Calculated properties

We ran HSEsol on a 2D sheet of ordered In₀.₅Ga₀.₅Te (remark: doubtful) and found that its electron affinity is 4.06 eV.
We ran PBEsol on a 2D sheet of F12 Mn1 Sb2 (+1.5% uniaxial strain in its plane, at right angles to a shortest lattice vector, other dimensions held) and found that its electron affinity is 6.18 eV.
When a 2D sheet of Bi2 Te3 is calculated with r²SCAN+D3(BJ), the electron affinity is 4.31 eV.
When a 2D sheet of S1 Se1 Zr1 is calculated with HSE06@PBE, the electron affinity is 4.64 eV.
When a 2D sheet of ordered In₀.₅Ga₀.₅Se (-0.75% biaxial strain in its plane) is calculated with HSE06+D3(BJ) (remark: doubtful), the electron affinity is 3.64 eV.
When a sheet of SnGeSeTe (-0.8% uniaxial strain in its plane, at right angles to a shortest lattice vector) is calculated with HSE06@PBE (remark: doubtful), the electron affinity is 3.00 eV.
When a sheet of PbZrBr6 (-3% biaxial strain in its plane) is calculated with PBEsol, the electron affinity is 4.17 eV.
We ran PBEsol on a sheet of WSSe (remark: doubtful) and found that its electron affinity is 3.97 eV.
When a 2D sheet of Bi1 Sb1 Se1 Te2 (+1% biaxial strain in its plane) is calculated with rSCAN (remark: doubtful), the electron affinity is 4.74 eV.
When a sheet of CoBr2 (+3% biaxial strain in its plane) is calculated with MS2, the electron affinity is 5.09 eV.
When a 2D sheet of ordered InSe₀.₅S₀.₅ is calculated with PBEsol (remark: doubtful), the electron affinity is 4.54 eV.
We ran HSE06 on a 2D sheet of Cl6 Cr1 Ti1 and found that its electron affinity is 4.64 eV.
We ran PBEsol on a 2D sheet of Mo1 Se1 Te1 (remark: doubtful) and found that its electron affinity is 4.26 eV.
We ran PBEsol on a sheet of HfSe2 (+0.8% uniaxial strain in its plane, at right angles to a shortest lattice vector) and found that its electron affinity is 5.03 eV.
When a sheet of Ge2TeSe (+1% uniaxial strain along a shortest lattice vector) is calculated with HSE06@PBE (remark: doubtful), the electron affinity is 3.40 eV.
When a sheet of CdMnCl4 (+3.6% biaxial strain in its plane) is calculated with PBEsol, the electron affinity is 4.47 eV.
We ran PBEsol on a sheet of ZrTiSn2Se8 and found that its electron affinity is 5.46 eV.
When a 2D sheet of Bi1 Sb1 Se3 (-1% uniaxial strain along a shortest lattice vector) is calculated with HSE06@PBE (remark: doubtful), the electron affinity is 4.82 eV.
When a 2D sheet of Ge1 O3 Ti1 is calculated with PBEsol, the electron affinity is 3.96 eV.
We ran rev-vdW-DF2 on a 2D sheet of Br3 F1 Mg2 (remark: doubtful) and found that its electron affinity is 4.06 eV.
We ran BLYP on a 2D sheet of Br2 Pb1 (+1.2% biaxial strain in its plane) and found that its electron affinity is 4.01 eV.
When a sheet of CoCl2 is calculated with PBE, the electron affinity is 6.00 eV.
When a sheet of WRe2S3Se3 (-1% biaxial strain in its plane) is calculated with HSE06@PBE (remark: doubtful), the electron affinity is 4.03 eV.
We ran PBEsol on a sheet of SnCdSSe and found that its electron affinity is 3.74 eV.